Computed values

Sc4C2SbSe in P-6m2 was studied in r²SCAN, where its formation energy equals -1.1 eV per atom.
Within r2SCAN+U, the lithium nickel titanium oxide Li3Ni2TiO6 in C2/m is found to have a formation energy of -2.1 eV per atom.